r2SCAN run on MgGa2HfO6 in R3 finished: low-frequency dielectric constant = 15.1